DFT results

V5Pt (space group C2/m); hybrid DFT (HSE06); shear modulus (Hill average): 81.48 GPa; Young's modulus (Hill average): 219.3 GPa; Poisson's ratio (Hill average): 0.346; longitudinal speed of sound in a polycrystal: 6.059 km/s; transverse speed of sound in a polycrystal: 2.943 km/s; elastic Debye temperature: 416.2 K
VIrCo (space group P63/mmc); DFT (r2SCAN); lattice constant a: 4.039 Å; lattice constant c: 5.222 Å; density: 13.60 g/cm³; mean distance to the nearest neighbour: 2.425 Å; shortest distance from V to its first shell of neighbours: 2.332 Å; longest distance from V to its first shell of neighbours: 2.672 Å
silicon carbide (space group Imm2); hybrid DFT (HSE06); calculated band gap: 1.41 eV [experimental value: SiC (hexagonal, P63mc): band gap = 2.86 eV (single crystal)]
ScNbCo4 (space group F-43m); hybrid DFT (HSE06); formation energy: 0.34 eV per atom
LaFe2P2 (space group I4/mmm), at 6 GPa; DFT-PBEsol; density of states within about 0.2 eV of the Fermi level: 0.658 states/eV per atom
Al2Ga2PAs2Sb (space group P1); SevenNet-0+D3(BJ) (machine-learned potential); shear modulus (Hill average): 26.27 GPa; Young's modulus (Hill average): 69.92 GPa; highest zone-centre vibration of the computed cell: 387.0 cm⁻¹; energy of mixing from Ga4PAs2Sb and Al4PAs2Sb in the I-4 structure: -8.700 meV/atom; Poisson's ratio (Hill average): 0.331; Vickers hardness (empirical estimate): 3.967 GPa
Sr4Te3S (space group Pm-3m); vdW-DF3-opt1; formation energy: -1.92 eV per atom
Cd2Sn4Se5Te (space group P3m1); hybrid DFT (HSE06) (remark: doubtful); calculated band gap: 0.29 eV
YFeSi (space group P4/nmm); DFT-PBEsol; calculated band gap: 0.00 eV
Mn2FeIn (space group F-43m); DFT-PBEsol (remark: not the ground state); density of states within about 0.2 eV of the Fermi level: 0.959 states/eV per atom; mean Fermi velocity: 1.578 10⁵ m/s; spin polarisation near the Fermi level: 31.44 %; shear modulus (Hill average): 20.89 GPa; Young's modulus (Hill average): 60.04 GPa; elastic constant C11: 160.6 GPa
AgIrS2 (space group R3m); r2SCAN+D3(BJ)-ATM (remark: doubtful); mean electronic relative permittivity: 15.48; long-wavelength refractive index (mean over directions): 3.935
In2Ga2AlAs5 (space group I-4m2); r2SCANh+SOC; calculated band gap: 1.15 eV
In2Ga5P6Sb (space group R3m); hybrid DFT (HSE06); mean electron effective mass: 0.11 electron masses
AgZnSO4F (space group C2/c), lattice parameters set to NaZnSO4F values; DFT-PBEsol; calculated smallest direct gap: 2.536 eV
LaIrAsO (space group P4/nmm); mBEEF; calculated band gap: 0.00 eV
Na3LiBr4 (space group Pm-3m); DFT-PBEsol; bulk modulus: 23 GPa
Ga3AlP2As2 (space group Pmm2), at 1 GPa; DFT (r2SCAN); lowest optical phonon at the zone centre (negative if imaginary): 74.06 cm⁻¹; mean electronic relative permittivity: 9.531; long-wavelength refractive index (mean over directions): 3.087
MnCo2Ga3 (space group P4/mmm), ε_biax = -2.4% in the (110) plane; DFT (r2SCAN); volume: 11.9 Å³ per atom
La3CoAl3Si2 (space group P-62m); PET-OMat-S (machine-learned potential); volume: 21.4 Å³ per atom
Ga3AlPN3 (space group Pm), uniaxially strained by +1.6% along [100]; SG4 (remark: without LO-TO splitting); highest zone-center phonon frequency: 609 cm⁻¹
Y3LuO6 (space group P3m1); DFT-PBEsol; elastic Debye temperature: 383.7 K
YZr3 (space group P63/mmc); HISS; volume: 25.7 Å³ per atom
TiVN (space group P4/nmm); PBEsol+DMFT; largest lasting moment of a d shell in the paramagnet: 0.168 μB; largest instantaneous moment of a d shell: 1.853 μB; mass enhancement of the quasiparticles: 1.262
HfTi2S3 (space group P-62c); DFT-PBEsol; formation energy: -1.64 eV per atom